Calculated properties

DFT-r2SCAN run on ordered Ta0.5Nb0.5ON (C2/m) finished: E_f = -2.04 eV/atom
an optimally tuned hybrid (PBE-based, with a spin-orbit correction) run on chalcopyrite silver aluminum telluride finished: offset of the lowest direct gap above the band gap, calculated with the optimally tuned hybrid = 0.00 eV
Boltzmann equation in r2SCAN run on Lu3O6Sc (R-3) finished: relative coherence contribution to the lattice thermal conductivity at 300 K (BTE, r2SCAN) = 2.82 %, max/min LTC anisotropy at 300 K (DFT-r2SCAN + BTE) = 1.14, 300 K lattice thermal conductivity (LTC) in the lowest-κ direction from r2SCAN Boltzmann transport calculations = 11.92 W/m·K, mean phonon Γ/ω at 300 K (r2SCAN BTE) = 1.42 %, r2SCAN BTE lattice thermal conductivity at 300 K, averaged over x, y and z = 13.03 W/m·K, r²SCAN κ_l,avg at T = 300 K and grain size d = 20 nm = 2.95 W/m·K
DFT-r2SCAN run on ordered Mg0.75Cd0.25Rh (11-26) surface (R-3m) finished: vacuum work function = 4.02 eV
DFT-r2SCAN run on ZnZr2 (001) surface (I4/mmm) finished: E_surf = 1.61 J/m²
r2SCAN+rVV10 run on N8Si5Sr2 (100) surface (Pmn21) finished: ionization energy = 5.46 eV
PBEsol, for the best-conducting or the mean polarisation run on Fe2P-type GePd2, wavelength: 555, thickness: 200 (remark: above a zero of ε1 at 1.08 eV that is too damped to count) finished: energy of the lowest-lying plasmon mode for the most conducting or the mean polarization = 15.25 eV
r2SCANh run on K3Ta3O6(BO3)2 (P-62m) finished: computed E_g = 4.09 eV [experiment: band gap 4.0 eV (powder, polymerisable complex gel synthesis)]
DFT-r2SCAN run on hexagonal GaMnPt (P63/mmc) finished: shear modulus G = 48 GPa, Young's modulus (Y) = 129 GPa
DFT-r2SCAN run on Bi4DyMg5 (P-3m1) finished: shear modulus G = 17 GPa, Young's modulus (Y) = 44 GPa
DFT-r2SCAN run on N5TaTi4 (I4/m) finished: total magnetic moment per atom = 0.00 Bohr magnetons per atom
DFT-r2SCAN run on SbO(AsO4) (P212121) finished: computed E_g = 2.82 eV